- O vacancy in the near-interface region of crystalline monoclinic ZrO2(001) on amorphous SiO2, monoclinic ZrO2, 0.5 Å from interface 2, Si CN = 1, Zr CN = 2: HISS (remark: one site in one model; a metastable level in HSE06; the same calculation in HSE06 missed its lab check) trap energy above the monoclinic ZrO2 valence band, +1/0 transition 4.11 eV